compound	space group	case	method	net spin on all the Au atoms [electrons]	net spin on all the C atoms [electrons]	net spin on all the Si atoms [electrons]
3C-SiC	F-43m	Au on Si's site, 3C polytype, charge 0, spin 3/2, about Td symmetry	DD-PBE0 on HSE06 geometries	0.58	2.12	0.29